First-principles data

Compound, Space group, Method, Current spin polarisation P [%]
Ag5MnCl12, C2/m, r2SCAN+rVV10, 80
PaS3, P2_1/m, r2SCAN+rVV10, 100